With HSE, we obtain for Cd substituting for Ga (site 1 of 3) in GaAlAs2 (space group P3m1) (1 in 12) a calculated HOMO-LUMO gap of 0.000 eV.

With HSE, we obtain for substitutional C on the N site in Ba2PdCuN (space group P4/mmm) (1/6 substitution) an energy of substitution of 2.52 eV.